At the LDA level, tetragonal ordered In₀.₅Ga₀.₅Se (P4/nbm) (remark: doubtful: it includes the strain energy of another functional's geometry) shows a mixing energy relative to InSe and GaSe in the I4/mcm structure of 18.06 meV atom⁻¹.